Simulation summary

DFT (LDA) predicts that SbAs3Se6 (Pmc21, #26) (remark: doubtful: it includes the strain energy of another functional's geometry) has a formation energy referenced to the Pnma phases of Sb2Se3 and As2Se3 of 7.608 meV/atom.